Calculations on cyclo[C(CH3)CH2CH2CHCH] species on Si-terminated ZrSi2(021) (indexed in the c < a < b cell) with rev-vdW-DF2 yield a d_min(C–Si), adsorbate C to surface Si of 1.95 angstrom and a longest C-C bond length in the adsorbate of 1.55 angstrom.

With r2SCAN ΔSCF on r2SCAN+rVV10 geometries, we obtain for an O atom (bonded to C and Al, and to Ga of the surface) of intact adsorbed AlMe2(OiPr) on bare (110) face of GaAs (at a coverage of 0.74/nm²) (remark: not checked against measurements) an O 1s binding energy shift relative to O bonded to C and Al in gas-phase AlMe2(OiPr) of -0.19 eV, an initial-state part of the O 1s shift (relative to O bonded to C and Al in gaseous AlMe2(OiPr)) of 1.88 eV and a final-state (screening) part of the O 1s shift (relative to O bonded to C and Al in gaseous AlMe2(OiPr)) of -2.07 eV.

With ωB97X-D3(BJ), we obtain for the transition state of the gas-phase abstraction MoHCp(CO)3 + Cl → MoCp(CO)3 + HCl (doublet-state reaction) a magnitude of ν_imag of 616 cm^-1, a length of the additional Mo-Cl bond between the two reactants of 2.90 angstrom, a MBO(Mo–Cl) for the additional bond between reactants 1 and 2 of 0.57, a net Hirshfeld charge on the first reactant moiety of 0.31 e and a N_α − N_β on the first reactant fragment of 0.65.

With HSE06 ΔSCF on r2SCAN+rVV10 geometries, we obtain for a C atom (bonded to 3 H and N; one of 2 alike) of intact adsorbed SiMe3(NMe2) on bare a-Al2O3 surface (at a coverage of 0.90/nm²) (remark: not checked against measurements; one small patch, and a learned potential made the glass; at best metastable, as a reacted form is lower) a ΔBE(C 1s) vs. C bonded to 3 H and 1 N in Me3SiNMe2(g) of 0.65 eV.

Calculations on the reaction Al-O + NH3 → Al-NH2 + H-O of one molecule with one Al-O bond in amorphous Al3O3N (at one 1.98 Å bond picked for a low transition state, with the attacked Al bonded to 4 O and 1 N, and the leaving O to 3 Al at angles of 89° and 138° to the bond) with r2SCAN+rVV10 (remark: this method missed its lab check on reaction energies; a learned potential made the glass; other bonds change too; the search is unsure in glasses with a metal; the attacked bond doesn't fully break) yield an energy of the product minus that of the free molecule plus the empty glass of 0.44 eV.

With DFT (r2SCAN), we obtain for an H-occupied O vacancy in amorphous In-Y oxide with In:Y = 5:1 (remark: a learned potential made the glass; not checked against measurements; leaves out levels buried in the valence band; some of its traps are shallow in r2SCAN, and may ionise in a larger cell) a site-to-site standard deviation of the filled Kohn-Sham defect level, q = -1 of 0.22 eV.

Calculations on Zn on Hf's site near the interface of amorphous HfO2 on amorphous In3GaZn2O8 (2.0 Å into the amorphous HfO2 from interface 1, at a site bonded to 8 O, Fermi level at the VBM of amorphous In3GaZn2O8, against hcp Zn and hcp Hf) with DFT (r2SCAN) (remark: one site in one model; includes a wider rearrangement of the stack; not converged with the cell's size; not checked against measurements) yield a ΔE_f, charge state -1 of 9.39 eV and a ΔE_f, charge state -2 of 9.85 eV.

With r2SCAN+rVV10 on rescaled r2SCAN geometries, we obtain for the bound Ar–vacancy pair, with the vacancy on the Ta site, in ditantalum nitride [P-31m, trigonal] (remark: not checked against measurements; the lowest interstitial has a host atom off its site, which may take a high barrier to reach; in the undisturbed crystal it would dissolve less, bind to vacancies more strongly and perhaps move faster) a log10 of the vacancy concentration per host atom required to trap 50% of the Ar at 100 °C of -87.9, a log10 of the vacancy concentration per host atom required to trap 50% of the Ar at 400 °C of -48.8 and a log10 of the vacancy concentration per host atom required to trap 50% of the Ar at 800 °C of -30.7.

Calculations on an O atom (bonded to 2 Ga and 1 Zn; 3.35 Å from the defect) at an O vacancy holding one H (charge +1; as H on metal; the missing O was bonded to 2 Ga and 2 Zn; nearest metals Ga at 1.8 Å, Ga at 2.1 Å, Zn at 2.4 Å, Zn at 2.4 Å and Zn at 3.5 Å) in amorphous Ga-Zn oxide (Ga:Zn = 1:1) with HSE06 on r2SCAN geometries (remark: such values missed their lab check; a learned potential made the glass) yield a ¹⁷O NMR quadrupolar coupling parameter C_Q of 2.33 MHz.

With TASK on r2SCAN geometries, we obtain for β-Ga2O3 (C2/m) with Nb on 1.67% of the Ga sites (6.3×10²⁰ cm⁻³) (periodic array of neutral dopants, site beside 6 O, at the undoped r2SCAN lattice, site symmetry m, no spin-orbit coupling) (remark: not checked against measurements; dopant states pin the Fermi level, so the carrier count is an estimate) a centroid of the third-lowest spin-majority Nb d resonance in the CB relative to E_VBM of 5.03 eV, a bottom of the third-lowest majority-spin Nb d level in the conduction band (above the valence band edge) of 5.02 eV, a top of the third-lowest majority-spin Nb d level in the conduction band (above the valence band edge) of 5.04 eV, an occupation of the third-lowest majority-spin Nb d level in the CB of 0.0 % and a share on Nb of the third-lowest majority-spin Nb d level in the conduction band of 80 %.

Calculations on thermal ALD of CoSi2 on Co/Si-terminated CoSi2(110) using the pulse sequence Co(acac)3/SiCl4/H2 (doses: 10 Pa for 2 s then 100 Pa for 10 s then 100 Pa for 10 s, with 5 s purges, acac: acetylacetonate) with a mean-field microkinetic model on optB88-vdW//rev-vdW-DF2 (worse than guessing on published processes) (remark: this model missed its lab check; the model has no sink for the precursor's carbon, so any that stays limits growth; some by-products' volatility is assumed; saturation is unsure, as dense layers rebuild the surface; no growth of CoSi2, with solid SiO2 favoured; that may be false, as this functional puts deposition too far uphill) yield a net Co growth per cycle at 100 °C of 0.00 atoms/nm² and a net Si growth per cycle at 100 °C of 0.00 atoms/nm².

With DFT (r2SCAN), we obtain for a complex of B incorporated on the Ga sublattice and Li incorporated on the Ga sublattice in hexagonal gallium(III) nitride (charge -2, C1 symmetry, local vibrational mode: the 5th highest of 8 found about its light atoms, mainly a stretch of N-B, in a phonon gap) (remark: further local modes may be missing) a fraction of the mode's kinetic energy localized on the defect's B atom of 0.33, a normalized kinetic energy distribution (KED) weight in the mode for a neighboring N atom 1.72 Å away from the defect's B of 0.28, a normalized kinetic energy distribution (KED) weight in the mode for a neighboring N atom 1.69 Å away from the defect's B of 0.09, a normalized kinetic energy distribution (KED) weight in the mode for a neighboring N atom 1.70 Å away from the defect's B of 0.07, a fraction of the mode's kinetic energy on a nearby N atom of 0.03 and an angle between the c axis and the displacement of the defect B atom of 17 deg.

Calculations on a Ga atom (bonded to 4 O; 3.82 Å from the defect) at an O vacancy holding one H (charge +1; as H on metal; the missing O was bonded to 2 In and 1 Ga; nearest metals Ga at 2.0 Å, In at 2.3 Å, In at 2.7 Å, Zn at 3.7 Å and Ga at 3.8 Å) in amorphous multicomponent oxide with In, Ga and Zn cations in a mole ratio of 10:1:1 with DFT (r2SCAN) (remark: such values missed their lab check; a learned potential made the glass) yield a C_Q(⁷¹Ga) of 15.3 MHz and an EFG asymmetry parameter η of 0.13.

Calculations on one extra Y atom in organosilicate glass (SiCOH) with a 1:1 methyl:Si ratio (q = +1, midgap Fermi level, mean over the most stable site in each supercell) with DFT (r2SCAN) (remark: not checked against measurements; the glass is a bond-switching model) yield a solution energy with bulk yttrium as the reference state of -0.70 eV and an incorporation energy relative to an isolated Y atom of -4.81 eV.

Calculations on Co at the coincidence interface of Ir(111) with N-terminated WC-type TaN(0001) (most stable site, one solute atom per 1.02 nm², matched at 16:13 surface cells, rotated by 13.9°, TaN strained by 2.7% and 2.7%) with DFT (r2SCAN) (remark: an idealized interface, with no sites tried inside the TaN) yield a shortest Co-N distance from the solute of 2.21 angstrom, a shortest Co-Ir distance from the solute of 2.53 angstrom, a Bader partial charge of the Co impurity atom of 0.73 e, a Hirshfeld spin moment of the Co solute of 2.03 μ_B and a Voronoi volume of the Co solute of 13.8 Å³.

Calculations on a freestanding [0001]-oriented nanowire, 0.43 nm in diameter, of tungsten carbide [P-6m2, hexagonal] (wire stoichiometry W2C2, 4 atoms in the 1D unit cell) with DFT (r2SCAN) (remark: this method missed its lab check on elements' work functions; partly reconstructed from the ideal cut; magnetic here, unlike the bulk, perhaps spuriously) yield a WF of 4.75 eV.

Calculations on the band of the bend of GeH bonded to three Si (2 modes per cell) at the reacting site after the step NH3(g) → NH2* + H* (at neighbouring atoms of two dimers in one row (bare Ge and bare Ge)) on clean Si(001)-(2×1) surface (2.4 nm² per periodic cell) with rev-vdW-DF2 (remark: the product may have lower forms) yield an intensity-weighted band centre (harmonic) of 528 cm^-1.

Calculations on silicon dioxide [P41212, tetragonal] (tetragonal α-cristobalite, [100] shear on (010) planes, relaxed in all other stresses) with DFT (r2SCAN) yield a bond distance r_Si–O (bond with the largest elongation, shear strain 0%) of 1.613 angstrom, a bond distance r_Si–O (bond with the largest elongation, shear strain 1.4%) of 1.613 angstrom, a bond distance r_Si–O (bond with the largest elongation, shear strain 3.5%) of 1.613 angstrom, a bond distance r_Si–O (bond with the largest elongation, shear strain 7%) of 1.613 angstrom, a bond distance r_Si–O (bond with the largest elongation, shear strain 10.5%) of 1.614 angstrom and a bond distance r_Si–O (bond with the largest elongation, shear strain 14%) of 1.615 angstrom.

With HISS, we obtain for interstitial O in hexagonal lanthanum(III) oxide [P-3m1, trigonal] (spin magnetic moments of 1 and 0 μB in charge states +1 and 0, respectively) (remark: one charge is never the lowest (negative U); such values missed their lab check) a PL FWHM (0 K, electron capture, initial charge +1) of 0.52 eV.

With RPBE on r2SCAN+rVV10 geometries, we obtain for one Ca atom on a substrate-free GaS single layer with an isolated S vacancy in the uppermost S plane (remark: the same calculation in r2SCAN+rVV10 missed its lab check; a lower state that displaces an atom of the sheet isn't counted) an adsorption energy at the most stable site, relative to the isolated atom (positive = bound) of 2.04 eV and an energy relative to an adatom on the pristine sheet at its deepest site of -0.93 eV.

Calculations on an O atom (bonded to 2 In and 2 Zn; 2.77 Å from the defect) at interstitial H (charge +1; as a hydroxyl; nearest metals Ga at 2.6 Å, In at 2.7 Å, In at 2.8 Å, In at 2.9 Å and Zn at 3.3 Å) in amorphous In-Ga-Zn oxide (In:Ga:Zn = 5:1:6) with HSE06 on r2SCAN geometries (remark: such values missed their lab check; a learned potential made the glass) yield a ¹⁷O NMR quadrupolar coupling parameter C_Q of 5.95 MHz.

Calculations on the reaction of SiBr2I2 with HI to form SiBrI3 and HBr in the gas phase with ωB97M-V//ωB97X-D3(BJ) yield a ΔH_rxn at 298 K of 11.4 kJ/mol, a ΔG_r at 1 bar and 100 °C of 13.3 kJ/mol, a ΔG_r at 1 bar and 200 °C of 14.1 kJ/mol, a ΔG_r at 1 bar and 300 °C of 14.8 kJ/mol and a ΔG_r at 1 bar and 400 °C of 15.6 kJ/mol.

Calculations on a complex of Hf incorporated on the In sublattice and F in an interstitial position in IGZO [P2/m, monoclinic] (cation-ordered model, 6-fold O-coordinated In site, mean neighbour distance 2.19 Å, spin moment 1 μB at charge +1 and 0 μB at charge 0, higher-energy local minimum at charge 0) with DFT (r2SCAN) yield a mass-weighted structural difference ΔQ = (Σ m_i ΔR_i²)^½ between charge states +1 and 0 of 3.63 amu^½ Å and a largest single-atom relaxation between charge states +1 and 0 of 0.24 angstrom.

With DFT (PBEsol), we obtain for wurtzite-type ZnS with magnesium substituted on 4.17% of the cation sites (zero pressure, one Zn46Mg2S48 SQS) (remark: not checked against measurements) a square of the thickness-mode electromechanical coupling factor k_t of 0.3 %.

Calculations on the reaction Ta(NH)I4* + H* → Ta(NH)I3* + HI* on N-terminated ε-TaN(10-11) with harmonic transition-state theory on optB88-vdW//rev-vdW-DF2 (remark: the same calculation in rev-vdW-DF2 missed its lab check on barriers; a pose with a barely broken bond is lower; a much lower path may exist) yield a log10 of the reverse rate coefficient in s⁻¹ per surface site at 300 °C, for unit coverages of the reacting species of 6.4.

With harmonic transition-state theory on optB88-vdW//rev-vdW-DF2, we obtain for the reaction MoCp2Cl2* → MoCpCl2* + (Cp)* on Mo(110) precovered with 14.3 Al per nm² (slab cell with a surface area of 1.75 nm²) (remark: the same calculation in rev-vdW-DF2 missed its lab check on clean surfaces' barriers; only an estimate, as no saddle converged; may be too fast, as any rise to the separated fragments isn't counted) a log10 of the rate constant of the forward reaction in s⁻¹ at 200 °C of 2.9, a log10 of the rate constant of the forward reaction in s⁻¹ at 300 °C of 4.6, a log10 of the rate constant of the forward reaction in s⁻¹ at 400 °C of 5.8 and a log10 γ at 300 °C, γ = reaction probability per gas-surface collision of 0.0.

With DFT (r2SCAN), we obtain for an O atom (bonded to 2 In, 1 Ga and 1 Zn; 3.13 Å from the defect) at interstitial H (charge +1; as a hydroxyl; nearest metals Ga at 2.4 Å, Ga at 2.5 Å, Ga at 3.2 Å, Ga at 3.2 Å and In at 3.5 Å) in amorphous In-Ga-Zn oxide (In:Ga:Zn = 2:3:1) (remark: such values missed their lab check; a learned potential made the glass; includes a lasting rearrangement of the glass) a ¹⁷O NMR quadrupolar coupling parameter C_Q of -3.16 MHz and an EFG asymmetry parameter η of 0.33.

Calculations on the band of the antisymmetric C-H stretch of CH3 bonded to N (2 modes per cell) at the reacting site before the step NMe2* + H* → HNMe2 (earlier: HNMe2 dissociates at a bond to H) on bare (111)-oriented Ir (1.0 nm² per periodic cell) with rev-vdW-DF2 yield a mean bond distance of the stretching bonds of 1.105 angstrom.

With HISS, we obtain for substitutional N on an O site near the amorphous HfO2/amorphous InGaZn4O7 interface (distance to interface 2 = 0.8 Å, in a-InGaZn4O7, nearest neighbors 1 × Hf, 1 × In, 2 × Zn) (remark: one site in one model; includes a wider rearrangement of the stack; the same calculation in HSE06 missed its lab check) an effective correlation energy U_eff at charge state 0 of -0.71 eV.

Calculations on a single Mg adatom on monolayer 1T-SnS2 (including any reaction with the surface) with r2SCAN+rVV10 (remark: this method missed its lab check; it reacts with the surface, and a lower structure may well be missing) yield a −E_ads, relative to the free atom (positive for stable adsorption) of 2.36 eV.

Calculations on the ligand transfer F* + AlCl2(CH3) → Cl* + AlFCl(CH3), which hands Cl to a top Si atom (originally bonded to 3 N and 1 F) on β-Si3N4(0001) surface terminated with 6.0 F and 6.0 NH per nm² (1.50 nm² slab cell) with transition-state theory on HSE06-D3(BJ)//r2SCAN+rVV10 (remark: r2SCAN+rVV10 missed its lab check on barriers; a higher saddle may lie on the way; a lower path may exist) yield a log10 of the reaction rate per free site (s⁻¹) from the gas at 1 Torr and 150 °C of -7.3, a log10 of the reaction rate per free site (s⁻¹) from the gas at 1 Torr and 250 °C of -5.9, a log10 of the reaction rate per free site (s⁻¹) from the gas at 1 Torr and 350 °C of -4.9, a base-10 logarithm of the forward rate constant in s⁻¹ at 150 °C, with the adsorbed state as the initial state of -5.7, a base-10 logarithm of the forward rate constant in s⁻¹ at 250 °C, with the adsorbed state as the initial state of -2.3 and a base-10 logarithm of the forward rate constant in s⁻¹ at 350 °C, with the adsorbed state as the initial state of 0.1.

With DFT (PBEsol), we obtain for tungsten segregated at the Cu(111)∥Ru(0001) coincidence interface (0.72 nm² of interface per solute atom, supercell with 13:12 surface cells, rotation angle 16.1°, in-plane strains in Ru of -2.7% and -2.7%) (remark: the same calculation in r2SCAN missed its lab check; an idealized interface, with no sites tried inside the Ru; the conductor would break within itself first) a solute-induced change in the work of separation per solute atom in the Rice-Wang model, solute on the Ru side after fracture (negative = embrittling) of 1.14 eV.